rhombohedral V3TaO8 (space group R-3, no. 148) | PBEsol | E_f -2.36 eV/atom
PtSSe (space group P63mc) | HSE06 (remark: doubtful: it includes the strain energy of another functional's geometry) | E_f -0.45 eV/atom